DFT results

* Cu (Fm-3m, cubic), decohesion at a (111) layer of germanium atoms substituting for copper, Ge coverage 4.52 atoms nm⁻² or 1 per 4 primitive 1×1 cells, no net cell charge, cleavage through a 2.06 Å interlayer gap: r2SCAN+rVV10 on r2SCAN geometries (remark: not checked against measurements) rigid ΔW_sep per Ge atom (doped minus pure crystal) -0.84 eV, ideal cleavage strength (rigid separation, estimated at the opening where the r2SCAN stress peaks) 20.4 GPa, relative change in maximum cleavage stress with respect to the pristine crystal, estimated at the separation where the r²SCAN traction peaks -15.1 %